Computed values

| compound | case | functional | remark | EA [eV] |
|---|---|---|---|---|
| ordered InSe0.5S0.5 | sheet | r²SCAN | doubtful | 4.42 |
| lead selenide (PbSe) | sheet, strained +4.8% along both in-plane axes | GGA-PBE | - | 3.39 |
| HfZrSeS3O2 | sheet | GGA-PBE | doubtful | 4.01 |
| hafnium diselenide (HfSe2) | sheet | HSE | - | 4.77 |
| AlCoP2S6 | sheet | GGA-PBEsol | - | 3.85 |
| indium monosulfide (InS) | sheet | GGA-PBEsol | - | 4.47 |
| tin monoxide (SnO) | sheet, strained -2% along both in-plane axes | GGA-PBE | - | 2.42 |
| HfSnS4 | sheet | r²SCAN | - | 6.21 |